With DFT-PBEsol, we obtain for Hf₄IrRh₃As₄ in P4̄3m a bulk modulus B0 of 171 GPa. With DFT-r2SCAN, we obtain for Nb₃AlN in Cmcm (in the Nb₃GaN lattice) a bulk modulus B0 of 219 GPa. With DFT-r2SCAN, we obtain for Lu₃CP in Cmcm (in the Sc₃CP lattice) a bulk modulus B0 of 163 GPa. With DFT-PBEsol, we obtain for V₇Rh in Im3̄m a bulk modulus B0 of 218 GPa.